[r²SCAN] Mg4Y5Ag [P4/mmm], neutral yttrium vacancy (V_{Y}) (site 2 of 3), 40-atom cell: electronic density of states near the Fermi level (within about 0.4 eV) = 0.945 states/eV per atom
[LAK] W6Si3C2N [P2]: electronic density of states near the Fermi level (within about 0.4 eV) = 0.420 states/eV per atom
[HSE] Zr2Nb2C3 [R-3m], neutral niobium-on-zirconium antisite defect (Nb_{Zr}), 28-atom cell: electronic density of states near the Fermi level (within about 0.4 eV) = 0.396 states/eV per atom
[rVV10] Hf2Se3Te [Pm], neutral tellurium vacancy (V_{Te}), 24-atom cell: electronic density of states near the Fermi level (within about 0.4 eV) = 0.373 states/eV per atom
[AM05] Cu3PS4 (copper thiophosphate) [P-43m]: electronic density of states near the Fermi level (within about 0.4 eV) = 0.182 states/eV per atom
[GGA-PBEsol] Pd9GaSn2 [P4/mmm], zinc substituting for palladium (Zn_{Pd}) (site 4 of 4), 5.56% Zn: electronic density of states near the Fermi level (within about 0.4 eV) = 0.365 states/eV per atom
[TM] InBi [P4/nmm], Si substituting for Bi, 25% Si: electronic density of states near the Fermi level (within about 0.4 eV) = 0.480 states/eV per atom
[GGA-PBEsol] HfAu2 [I4/mmm], neutral gold-on-hafnium antisite defect (Au_{Hf}), 27-atom cell: electronic density of states near the Fermi level (within about 0.4 eV) = 0.326 states/eV per atom
[HSE] Zr2Nb2Fe4AsP3 [Pm]: electronic density of states near the Fermi level (within about 0.4 eV) = 0.409 states/eV per atom
[r2SCAN+rVV10] LaScNi10 [Pmmm], neutral interstitial boron atom (B_{i}), 24-atom cell: electronic density of states near the Fermi level (within about 0.4 eV) = 0.884 states/eV per atom, spin polarization around the Fermi energy = -43.48 %, net spin magnetic moment per cell = 5.958 μB, maximum atom-resolved spin moment = 0.556 μB
[HSE] Yb2CN2O2 [P-3m1], Si substituting for C, 1 in 4: electronic density of states near the Fermi level (within about 0.4 eV) = 0.728 states/eV per atom
[r²SCAN] MgCo6GaC2 [Fm-3m], neutral Mg vacancy, 40-atom cell: electronic density of states near the Fermi level (within about 0.4 eV) = 0.767 states/eV per atom, spin polarization around the Fermi energy = -24.82 %, net spin magnetic moment per cell = 21.87 μB, maximum atom-resolved spin moment = 1.038 μB